DFT results

[DD-PBE0 on HSE06 geometries] zinc-blende silicon carbide, P_{Si}-V_{C} pair, 3C, q = 0, S = 1/2, approx. Cs point group: net spin on all the C atoms = 0.27 electrons, net spin on all the P atoms = 0.01 electrons, net spin on all the Si atoms = 0.71 electrons